actinium cobalt rhodium oxide (Ac2CoRhO6) in P21/c, No. 14 by r2SCAN+U → unscreened plasma frequency 0.37 eV, rms band velocity at the Fermi level 0.78 ×10⁵ m/s, bulk resistivity × electron mean free path 315 ×10⁻¹⁶ Ω m², plasma frequency along the direction where it is lowest 0.33 eV, largest principal plasma frequency 0.41 eV, electrical resistivity times electron mean free path (ρ·λ) for transport along the best axis 262 ×10⁻¹⁶ Ω m²
Nb2MoPd intermetallic in P4/mmm, No. 123 by r²SCAN → distance between the nearest niobium and molybdenum atoms 2.74 Å, distance between the nearest niobium and palladium atoms 2.83 Å